Crystal; Space group; Theory; Remark; Formation energy [eV per atom]; expt.
NO2SrV; Ima2, no. 46; DFT (LDA); doubtful: it includes the strain energy of another functional's geometry; -2.5; -
ordered Mg0.25Cd0.75O; I4/mmm, no. 139; DFT (r2SCAN); -; -1.6; -
AlCaMgPt2; I-4m2, no. 119; r2SCAN+SOC; -; -0.9; -
nickel disilicide; Pnnm, no. 58; RPA@r2SCAN; -; -0.1; NiSi2 (Fm-3m): formation enthalpy -0.325 eV/atom (298 K)
ClI3Rb2Zn; Immm, no. 71; DFT-PBEsol; -; -1.3; -
TaPb2CGe2; I-4m2; GAM; -; 1.3; -
KLiO2Zn; P3m1, no. 156; DFT-PBEsol; -; -1.6; -
Zr3CuPd2Al3; P-62m; LAK; doubtful: it includes the strain energy of another functional's geometry; -0.6; -